rev-vdW-DF2 gives CsCl-type ScCd a N(E) within ~0.2 eV of E_F of 1.081 states/eV per atom, a ⟨v_F⟩ of 3.243 10⁵ m/s, a shear modulus (VRH average) of 32.57 GPa, a Young's modulus E in the Hill approximation of 84.70 GPa, a C11 of 88.06 GPa and a C12 of 61.95 GPa.
DFT-PBE gives ZrSnS₄ [C2/m, No. 12] a N(E) within ~0.2 eV of E_F of 0.102 states/eV per atom.
DFT-PBEsol predicts that W₄MoN₅ [P6̄m2, No. 187] ([0001] axis strained uniaxially by +3%) has a N(E) within ~0.2 eV of E_F of 0.567 states/eV per atom, a strain energy of 15.27 meV per atom and a uniaxial stress σ (positive in tension) of 16.12 GPa.
DFT-PBE gives PdPb₄ [Ccce, No. 68] ([010] axis strained uniaxially by +0.5%) (remark: doubtful) a N(E) within ~0.2 eV of E_F of 0.479 states/eV per atom.
rev-vdW-DF2 predicts that ReSeTe [R3m] has a N(E) within ~0.2 eV of E_F of 0.905 states/eV per atom and a ⟨v_F⟩ of 2.665 10⁵ m/s.
DFT-r2SCAN predicts that Ni₃AuCu₂Sn₂ [Pm, No. 6] (ε_biax = +2.4% in the (001) plane) has a N(E) within ~0.2 eV of E_F of 0.515 states/eV per atom, a strain energy of 8.918 meV per atom and a mean biaxial stress (tension positive) of 4.209 GPa.
rev-vdW-DF2 predicts that anti-CdI2-type Ti₂O (ε_biax = +1.5% in the (0001) plane) has a N(E) within ~0.2 eV of E_F of 0.371 states/eV per atom.
DFT-PBE gives W₂Nb₃ [Fmmm, No. 69] a N(E) within ~0.2 eV of E_F of 0.763 states/eV per atom.
DFT-PBEsol gives ZrVTi₂Si₄ [Cmmm, No. 65] a N(E) within ~0.2 eV of E_F of 0.615 states/eV per atom.
rev-vdW-DF2 predicts that MnNi₂SnS₆ [Cm, No. 8] (+3% (001) biaxial strain, out-of-plane dimension fixed) has a N(E) within ~0.2 eV of E_F of 0.537 states/eV per atom, a strain energy of 17.57 meV per atom and a mean biaxial stress (tension positive) of 5.226 GPa.
WC predicts that Sr₂HfNbO₆ [P4/mmm, No. 123] has a N(E) within ~0.2 eV of E_F of 0.272 states/eV per atom.
WC gives TlSbPBr [R3m, No. 160] (ε_biax = +1.6% in the (0001) plane) a N(E) within ~0.2 eV of E_F of 0.113 states/eV per atom.
DFT-PBE predicts that HfZr₂CrN₄ [P4mm, No. 99] (remark: not the ground state) has a N(E) within ~0.2 eV of E_F of 0.350 states/eV per atom, a DOS spin polarization near E_F of 13.59 % and a largest atomic spin magnetic moment of 2.777 Bohr magnetons.
DFT-PBEsol predicts that B₄NPSb₂ [R3m, No. 160] has a N(E) within ~0.2 eV of E_F of 0.128 states/eV per atom.
r2SCAN+D3(BJ)-ATM gives Ta₂Nb₃C₅ [R3̄m, No. 166] (in the Ta₂Nb₃N₅ lattice) a N(E) within ~0.2 eV of E_F of 0.323 states/eV per atom.
DFT-PBE predicts that RuIr [P6̄m2, No. 187] has a N(E) within ~0.2 eV of E_F of 0.912 states/eV per atom and a ⟨v_F⟩ of 5.438 10⁵ m/s.